crystal & functional & result \\
\hline
B for Si in plane 4 (site 1, with 4 Si as neighbours) at a contact of amorphous Ti0.50Si0.50 on Si, sample 1 & HSE06+SOC & segregation energy ΔE$_{seg}$ vs. bulk -1.09 eV; n-SBH change 0.622 eV \\
Sn dopant occupying void site 2, surrounded by 1 Ti and 6 Si atoms, in the film of amorphous-Ti$_{0.50}$Si$_{0.50}$-on-Si contact sample 4 & HSE06+SOC & segregation energy ΔE$_{seg}$ vs. bulk 0.134 eV; n-SBH change 0.249 eV \\
Ga replacing Si in atomic layer 3 of the interface between amorphous Ti$_{0.50}$(Si,Ge)0.50 and Si$_{0.5}$Ge$_{0.5}$ (site 1, coordinated to 2 Ge and 2 Si, wide sample 1) & HSE06+SOC & segregation energy ΔE$_{seg}$ vs. bulk -0.311 eV; n-SBH change 0.281 eV \\
Sb_Ge at the a-Ti$_{0.50}$(Si,Ge)0.50/Si$_{0.5}$Ge$_{0.5}$ interface (layer 1, site 4, neighbors: 2 Ti + 2 Ge + 1 Si, sample 19) & PET-MAD (a learned potential, unrelaxed) & segregation energy ΔE$_{seg}$ vs. bulk -0.732 eV \\